First-principles data

Mg5Ag4Au (P4/mmm) by r2SCAN → C11 93.0 GPa, C12 65.5 GPa, C13 65.8 GPa, C33 91.9 GPa, C44 55.0 GPa, C66 55.9 GPa
In₆MoO₁₂ (R-3) by r2SCAN → C15 7.9 GPa
RuCu2Zn8 (C2/m) by r2SCAN → C44 85.9 GPa, C55 32.2 GPa, C66 89.1 GPa, C15 -2.0 GPa, C25 7.4 GPa, C35 7.1 GPa
Ca₄PtZn₃ (Pmm2) by r2SCAN → C44 22.0 GPa, C55 20.3 GPa, C66 26.0 GPa